First-principles data

At the non-spin-polarized r²SCAN+rVV10//rev-vdW-DF2 level, CH3CH(CH3)NCH2 dissociation into CH3CH(CH3)NCH and H on CoSi2(111) (remark: the same calculation in rev-vdW-DF2 missed its lab check; these minima needn't be the lowest) shows an E_a (forward, from the last local minimum before the TS) of 0.237 eV and a reverse activation energy relative to the adjacent product-side local minimum of 0.658 eV.
At the HSE06 on r²SCAN geometries level, an O atom (bonded to 3 In; 2.89 Å from the defect) at an O vacancy holding one H (charge +1; as H on metal; the missing O was bonded to 3 In; nearest metals In at 2.2 Å, In at 2.2 Å, In at 2.3 Å, In at 3.8 Å and In at 3.8 Å) in am-In2O3 (remark: such values missed their lab check; a learned potential made the glass) shows a ¹⁷O C_Q of 5.86 MHz.
At the DD-RSH-CAM level, molybdenum on the strontium site (Mo_Sr) in tausonite (SrTiO3) (remark: this charge state isn't settled) shows a minimum Mo–O interatomic distance in charge state +4 of 1.67 Å, a Mo displacement from the ideal lattice site, charge state +4 of 0.78 Å, a minimum Mo–O interatomic distance in charge state +2 of 1.94 Å and a Mo displacement from the ideal lattice site, charge state +2 of 0.93 Å.
At the r²SCAN ΔSCF level, an O atom (neighbours Zn at 1.92 Å (which has 4 O), Ga at 1.99 Å (5 O), In at 2.05 Å (4 O), Zn at 2.14 Å (5 O); 1.76 Å from the defect) at an O vacancy (charge +2; the missing O was bonded to 2 In and 2 Zn; nearest metals Zn at 1.6 Å, Zn at 1.9 Å, In at 2.5 Å, In at 2.6 Å and Ga at 3.0 Å) in amorphous InGaZnO4 cooled from the melt at 270 K/ps (remark: not checked against measurements; a learned potential made the glass; includes a lasting rearrangement of the glass; without the cell's charged background, about 0.2 eV higher per unit of positive charge) shows an oxygen 1s core-level binding energy minus its mean value in the film without defects of 0.32 eV.